r²SCAN predicts that the 21 Ga atoms in amorphous In-Ga-Zn oxide (In:Ga:Zn = 1:3:6) (defect-free, quenched sample 7) (remark: such values missed their lab check; a learned potential made the glass) has a mean absolute C_Q(⁷¹Ga) (all sites) of 14.3 MHz and a mean abs(C_Q) of ⁷¹Ga (20 sites, Ga–O CN = 4) of 14.6 MHz.
HSE06 on r²SCAN geometries predicts that the 14 Ga atoms in a-In–Ga–Zn–O with cation ratio In:Ga:Zn = 2:1:2 (quenched structure 7, no defects) (remark: such values missed their lab check; a learned potential made the glass) has a mean absolute C_Q(⁷¹Ga) (all sites) of 16.8 MHz, a mean abs(C_Q) of ⁷¹Ga (7 sites, Ga–O CN = 4) of 16.2 MHz and a mean abs(C_Q) of ⁷¹Ga (7 sites, Ga–O CN = 5) of 17.3 MHz.